DFT results

According to ωB97M(2)//PBE0-D3(BJ), the gas-phase reaction BMe2(nBu) → BHMe2 + C4H8 (C4H8: 1-butene) (remark: the same calculation in ωB97M-V missed its lab check) has a ΔH‡ (298 K), one step of 133.6 kJ mol⁻¹. According to ωB97M(2)//PBE0-D3(BJ), the gas-phase reaction Al(C2H5)2I → AlH(C2H5)I + C2H4 (remark: the same calculation in ωB97M-V missed its lab check on main-group barriers) has an enthalpy of activation at 298 K for a single step of 142.4 kJ mol⁻¹.